DFT results

## an extra Re atom in amorphous TaC, relaxed from the largest voids, mean over sites
r²SCAN results
remark: a learned potential made the glass
Bader charge of Re at the saddle point of the lowest-barrier hop: 0.19 e
atomic volume of Re from Bader analysis, saddle point of the easiest hop: 16.9 Å3
atomic magnetic moment of Re at the saddle of the minimum-barrier hop: 0 Bohr magnetons
Re nearest-neighbor distance in the transition state of the easiest hop: 2.08 Å